{"formula": "ZrSiO4", "sg": "I4_1/amd", "case": "H at an interstitial site, with the pure elements as reservoirs", "xc": "HSE06 hybrid DFT", "remark": "a lower state may be missing; not checked against measurements", "ΔHf (EF = E_VBM + Eg/2) [eV]": 0.51, "favored charge state for the Fermi level at the gap center [e]": 1, "formation energy in the +1 charge state with the Fermi level at the valence band maximum [eV]": -2.72, "formation energy in the -1 charge state with the Fermi level at the valence band maximum [eV]": 6.71}
{"formula": "non-crystalline InGaZnO4", "case": "O atom (bonded to 1 In, 1 Ga and 1 Zn; 3.67 Å from the defect) at an O vacancy holding one H (charge -1; as H on metal; the missing O was bonded to 1 In, 2 Ga and 1 Zn; nearest metals Zn at 1.8 Å, Ga at 2.2 Å, Ga at 2.4 Å, In at 2.5 Å and Ga at 2.9 Å)", "xc": "LAK on r2SCAN geometries", "remark": "such values missed their lab check; a learned potential made the glass; it may ionize in a larger cell; metals trap two of the electrons, and in HSE06 such forms are almost never as stable as charge +1; includes a lasting rearrangement of the glass", "¹⁷O quadrupolar coupling constant C_Q [MHz]": 5.48}